a-InGaZnO<sub>4</sub> model prepared by cooling at 270 K/ps, Ga atom (bonded to 4 O; 3.63 Å from the defect) at interstitial H (charge +1; as a hydroxyl; nearest metals Zn at 2.4 Å, Zn at 2.5 Å, Ga at 2.6 Å, In at 2.8 Å and Zn at 2.8 Å) / DFT-r2SCAN (remark: such values missed their lab check; a learned potential made the glass; includes a lasting rearrangement of the glass; the sign means little, as η is near 1) / ⁷¹Ga quadrupolar coupling constant C_Q: -19.3 MHz / EFG asymmetry parameter η: 0.94